ThGe2 (Cmcm), (001)-oriented surface, 9.9 Å thin film / GGA-PBEsol / work function: 3.57 eV
NbReSi4 (C2/m), neutral Nb vacancy, 36-atom cell, from the pure elements / PET-OMAD-S (machine-learned potential) / formation energy: 3.76 eV